harmonic transition-state theory on RPBE//rev-vdW-DF2 gives the reaction H2* + I* → HI* + H* on Si-terminated ZrSi2(021) (axes c < a < b) a log10 k_fwd (s⁻¹ per site, unit coverages) at 200 °C of -0.9, a log10 k_fwd (s⁻¹ per site, unit coverages) at 300 °C of 1.4, a log10 k_fwd (s⁻¹ per site, unit coverages) at 400 °C of 3.1 and a lg(k_rev/s⁻¹) at 300 °C, site-normalised, unit coverages of 8.7.
ωB97X-D3(BJ) gives the insertion channel of the gas-phase SiCl₂ + SiH(CH₃)₃ reaction leading to CH₃Si(CH₃)₂SiHCl₂ a bond length r(Si–H) (reactant 1, reacting bond) of 1.49 Å, a MBO of the reacting Si–H bond in reactant 1 of 0.94 and a Hirshfeld partial charge on the Si atom of the first reactant of 0.36 e.
RPBE//r²SCAN+rVV10 gives the reaction N(surface) + 3 HF(g) → 3 F(surface) + NH3(g) on β-phase Si₃N₄(0001) surface carrying 6.0 fluorine atoms and 6.0 NH groups per nm² on which 2.0 nitrogen atoms per nm² have then been exchanged for 3 F apiece (1.50 nm² surface cell) (remark: not checked against measurements; a rebuilt layer, which a real surface needn't reach) a mean energy change of the reaction on going from 1.3 nm⁻² to this coverage of -2.09 eV.
HSE06 on r²SCAN geometries predicts that an O atom (bonded to 2 In and 1 Ga; to 3 In and 1 Ga without the defect; 1.78 Å from the defect) at an O vacancy (charge +2; the missing O was bonded to 2 In and 1 Ga; nearest metals Ga at 2.0 Å, In at 2.3 Å, In at 2.5 Å, Ga at 2.7 Å and In at 3.0 Å) in amorphous In-Ga oxide (In:Ga = 2:1) (remark: such values missed their lab check; a learned potential made the glass) has a C_Q(¹⁷O) of 5.07 MHz.
hybrid DFT (HSE06) predicts that fluorine substituting for oxygen adjacent to an oxygen vacancy (FO–VO) in zircon-type hafnium silicate (charge 0, spin 1/2, about Cs symmetry, nucleus: Hf with 6 O at 2.09 to 2.26 Å and 1 F at 2.27 Å, 3.05 Å from the atom with the most spin) (remark: hardly checked against measurements for such a metal; this charge is never the stable one; the orbital term is left out, and may be large; the isotropic part lacks core polarization) has a hafnium-177 hyperfine interaction tensor eigenvalue closest to zero of 120 MHz, a ¹⁷⁷Hf HFC principal value Aii (second largest in magnitude) of 121 MHz and a largest-magnitude principal value of the ¹⁷⁷Hf hyperfine tensor of 147 MHz.
hybrid DFT (HSE06) predicts that interstitial Rh in zinc-blende GaAs (F-43m) (in its lowest form at each charge) has a lowest principal elastic dipole moment at charge -1 and EF = Ev (positive sign: defect expands the lattice) of 4.5 eV, an intermediate principal value of the elastic dipole tensor (positive = expansive) for charge state -1, Fermi level at the VBM of 4.5 eV and a P1 in the -1 charge state for EF = Ev (elastic dipole principal values ordered P1 ≥ P2 ≥ P3, positive for dilatation of the crystal) of 5.4 eV.
rev-vdW-DF2 gives an adlayer of HfCp on Si-terminated HfSi(210) (axes b < c < a) (2.14 nm² cell) (remark: not checked against measurements; at best metastable in rev-vdW-DF2; a forced packing, past saturation) a ΔEf per adsorbate at 5.6 nm^-2 vs. Hf(s), CH₄(g), H₂(g), mean of 5.36 eV.
PBEsol on HSE06 geometries predicts that carbon on the silicon site adjacent to oxygen substituting for carbon (CSi–OC) in 3C-silicon carbide (F4̄3m, cubic) (3C polytype, charge +1, spin 1/2, about C3v symmetry, nucleus: C with 4 Si at 1.87 to 1.89 Å, 3.55 Å from the atom with the most spin, mean of 3 alike) has an isotropic HFCC for ¹³C of 12.9 MHz, a ¹³C anisotropic hyperfine parameter b (A∥ = a + 2b) of 0.13 MHz and a net spin within the atom's Voronoi cell of 0.002 electrons.
rev-vdW-DF2 on r²SCAN+rVV10 geometries gives the reaction S-S + H2O → S-OH + H-S of one molecule with one S-S bond in amorphous GeS2 (at one 2.02 Å bond picked as typical, with the attacked S bonded to 1 S and 1 Ge, and the leaving S to 1 S and 1 Ge at an angle of 105° to the bond) (remark: barely checked against measurements; a learned potential made the glass; probably about 0.2 eV too low, to judge by coupled cluster on molecules; the highest of 2 saddles) an E(TS) − E(free molecule) − E(empty glass) of 2.11 eV and an activation barrier ΔE‡ referenced to the molecule's most stable precursor state at the bond of 2.48 eV.
r²SCAN on r²SCAN+rVV10 geometries gives a surface F atom (bonded to 2 Hf; 1.3 Å below the adsorbate-free surface's top heavy atom) beside intact adsorbed Si(OEt)4 on fluorinated monoclinic HfO2(-111), with 18.3 F per nm² (coverage 0.76 per nm²) (remark: the surface is metastable, as it has a lower form; a bond of the surface opens) an atoms-in-molecules (AIM) charge on F in the ground state of -0.71 e and a Bader charge of F with the core hole (hole charge included) of 0.01 e.
harmonic transition-state theory on RPBE//rev-vdW-DF2 predicts that the reaction Hf(CH3)2Cp2* + H* → Hf(CH3)Cp2* + CH4* on Hf/N-terminated HfN(100) (remark: further bonds break past the saddle) has a lg(k_rev/s⁻¹) at 300 °C, site-normalised, unit coverages of -1.1.
LAK on r²SCAN geometries gives an O atom (bonded to 2 In and 2 Zn at 2.05 to 2.24 Å) in amorphous In-Ga-Zn-O (In:Ga:Zn = 5:1:6) (defect-free quenched configuration #7) (remark: such values missed their lab check; a learned potential made the glass) a C_Q(¹⁷O) of 4.61 MHz.